First-principles data

Calculations on the short-circuited TiC(111)/wz-GaN(0001)/TiC(111) heterostructure with each electrode terminated by its C plane (8 cation planes across the film, misfit taken up by straining the rock-salt TiC, single-domain configuration) with r²SCAN+rVV10 (remark: the same calculation in HSE06 missed its lab check; an interface reacted; a band edge is near the Fermi level in r2SCAN+rVV10, so carriers may spill into the film; in GaN, electron barriers came out too high and hole barriers too low) yield an electron barrier height for polarization directed away from the interface of 0.28 eV, an n-type Schottky barrier with polarisation pointing towards the interface of 1.94 eV, a Schottky barrier for holes ΦBp (P away from the contact) of 2.00 eV and a p-type SBH (polarization into the interface) of 0.34 eV.
Calculations on an O atom (neighbours Zn at 1.87 Å (which has 4 O), Zn at 1.96 Å (4 O), In at 2.10 Å (5 O); H at 2.27 Å; 2.27 Å from the defect) at interstitial H (charge 0; as H on metal; nearest metals Zn at 1.8 Å, Zn at 1.8 Å, In at 2.1 Å, Zn at 2.9 Å and In at 3.5 Å) in In-Ga-Zn oxide (amorphous, 5:1:6 metal atomic ratio) with r²SCAN (remark: a learned potential made the glass; the structure isn't a minimum in HSE06; this form is never the stable one in HSE06) yield an A_iso(¹⁷O) of -27.2 MHz, a principal ¹⁷O hyperfine coupling constant of smallest magnitude of -4.6 MHz, an oxygen-17 principal hyperfine parameter A of intermediate magnitude of -4.9 MHz and a largest-magnitude principal value of the ¹⁷O hyperfine tensor of -72.1 MHz.
Calculations on a Zn atom (bonded to 5 O at 1.97 to 2.24 Å) in a-GaZnO (Ga:Zn = 1:1) (pristine structure from quench run 2) with LAK on r²SCAN geometries (remark: such values missed their lab check; a learned potential made the glass) yield a QCC C_Q for Zn-67 of 23.9 MHz.
Calculations on zinc-blende aluminum monophosphide [F-43m] with HSE06 (partly with r²SCAN force constants) + Boltzmann transport (3- and 4-phonon and isotope scattering) (remark: only informally compared with measurements) yield a LTC at 300 K with a 20 nm boundary MFP of 14.3 W m-1 K-1, a LTC at 300 K with a 100 nm boundary MFP of 36.6 W m-1 K-1 and a LTC at 300 K with a 1000 nm boundary MFP of 74.8 W m-1 K-1.
With HSE06 on r²SCAN geometries, we obtain for the monoclinic β polymorph of Ga2O3 (C2/m) with Ga-site Ge doping (site fraction 4.17%, dopant density 1.6×10²¹/cm³) (periodic neutral impurity centers of C1h symmetry, 4 O in the first coordination shell, pristine r2SCAN lattice vectors, non-SOC calculation) (remark: this method missed its lab check; another form is close in energy, and other methods may prefer it) a Drude optical mass parallel to a for the undoped host bands rigidly filled with the same number of conduction electrons of 0.482 m₀, a conductivity effective mass along b for the undoped host with rigid bands filled to the same electron concentration of 0.460 m₀ and an optical mass m*_opt normal to the ab plane (undoped host, rigid bands, same electron concentration) of 0.457 m₀.
Calculations on the reaction TiBr4* → TiBr3* + Br* on Si-terminated C54-TiSi2(111) precovered with 8.8 Br per nm² (1.36 nm² cell) with harmonic transition-state theory on rev-vdW-DF2 (remark: this method missed its lab check on clean surfaces' barriers; the surface itself rearranges; it may split as it lands; the layer has a lower arrangement that the search missed; the barrier may be too high, as the path starts above the reactants' lowest state; the layer rearranges into a higher form than its reference, and a lower one may exist; the search may have missed a lower arrangement of the layer; may include a further rebuilding of the surface; the layer is metastable; DFT didn't follow the whole path; may be too fast, as any rise to the separated fragments isn't counted) yield a decadic logarithm of the forward rate coefficient in s⁻¹ at 200 °C of -16.5, a decadic logarithm of the forward rate coefficient in s⁻¹ at 300 °C of -11.6 and a decadic logarithm of the forward rate coefficient in s⁻¹ at 400 °C of -8.1.
With r²SCAN on HSE06 geometries, we obtain for the vacancy–O complex (V_{Si}–O_{i}) in diamond cubic elemental silicon (charge +1, spin 1/2, about C2v symmetry, nucleus: Si with 4 Si at 2.35 to 2.38 Å, 3.63 Å from the atom with the most spin, mean of 2 alike) an atomic spin population (Voronoi partitioning) of 0.015 electrons.
With r²SCAN, we obtain for a substitutional nitrogen impurity (N_O) in amorphous InGaZnO4 (at an O site originally bonded to Ga at 1.92 Å, Zn at 2.00 Å, Ga at 2.11 Å, In at 2.25 Å) (remark: a learned potential made the glass; not checked against measurements, and a related check on crystals missed; one site in one model) a ΔE for filling V_O with ½N2 (q = 0 → -1, EF = E_CBM, negative if favorable) of -0.39 eV and a ΔE for filling V_O with ½N2 (q = +2 → -1, EF = E_CBM, negative if favorable) of 0.42 eV.